A neutral vacant indium site (site 2 of 3) in monoclinic CsIn5S8 (C2/m) (28-atom cell, chemical potentials of the pure elements) was studied in r2SCAN+D3(BJ), where its formation energy E_f equals 4.50 eV.

Within r2SCAN, a neutral Ag-on-Ni antisite (next to 6 Te) in Ni2AgTe3 (P-3m1) (36-atom cell, from the pure elements) is found to have a formation energy E_f of 0.50 eV.

Within HSE06, a neutral vacant oxygen site in trigonal PtPbAsO6 (P312) (27-atom cell, chemical potentials of the pure elements) (remark: doubtful: it includes the strain energy of another functional's geometry) is found to have a formation energy E_f of 0.86 eV.

A neutral Sb-on-Pd antisite in Pd3SbO8 (R-3m) (24-atom cell, from the pure elements) was studied in OFR2 (remark: doubtful: it includes the strain energy of another functional's geometry), where its formation energy E_f equals -2.08 eV.

Within HSE06, a neutral Ca vacancy in CaCoGa4 (Pmma) (24-atom cell, from the pure elements) (remark: doubtful: it includes the strain energy of another functional's geometry) is found to have a formation energy E_f of 2.80 eV.

A neutral H interstitial in U3Ru2NiAl3 (P31m) (27-atom cell, from the pure elements) was studied in r2SCAN (remark: doubtful: it includes the strain energy of another functional's geometry), where its formation energy E_f equals -0.15 eV.

A neutral vacant cobalt site in cubic TiNbCo6 (Fm-3m) (32-atom cell, chemical potentials of the pure elements) was studied in MACE-MPA-0 (machine-learned potential), where its formation energy E_f equals 1.79 eV.

Within r2SCAN, a neutral interstitial lithium atom in orthorhombic Ca2GeP2 (Cmc21) (30-atom cell, chemical potentials of the pure elements) is found to have a formation energy E_f of 0.30 eV.